Calculated properties

HSE06 run on Ca3PbS4 in No. 123 finished: calculated Eg (direct) = 1.691 eV
HSE12s run on Ti2TaGe3 in No. 47 finished: lowest q = 0 optical phonon frequency ν_opt (minus sign if imaginary) = -102.1 cm^-1
r²SCAN+rVV10 run on Ti3ReNi2 in P4/mmm finished: ΔEf = -0.41 eV per atom
DD-r²SCANH run on ScGaO3 in No. 12 finished: calculated band gap = 5.06 eV
PET-OMAD-S (machine-learned potential) run on Ag2HgSnS2Se2 in No. 42, (001)-plane biaxial strain: -1.2% finished: lowest q = 0 optical phonon frequency ν_opt (minus sign if imaginary) = 22.40 cm^-1
BEEF-vdW run on Ca2CdTe2S in No. 71 finished: bulk modulus = 40 GPa
r²SCAN+D3(BJ)-ATM run on TaSbO5 in No. 85 finished: orientationally averaged effective hole mass (harmonic average) = 2.634 m_e, largest normal-mode wavenumber at the simulation cell's Brillouin-zone center = 913.0 cm^-1
HISS run on TaRh in No. 51 finished: lowest q = 0 optical phonon frequency ν_opt (minus sign if imaginary) = 24.61 cm^-1